Simulation summary

According to PBE0-D3(BJ)/SMD//B3LYP-D4, the aq. reaction producing CH₃COOH + Ge(OH)₃(OGeH₃) from CH₃C(O)OOH + Ge(OH)₃(GeH₃) (undissociated solutes at 1 mol L⁻¹ in pure water, no explicit solvent molecules) (remark: checked against only a few measurements) has a Gibbs energy of reaction at 25 °C of -349.6 kJ/mol.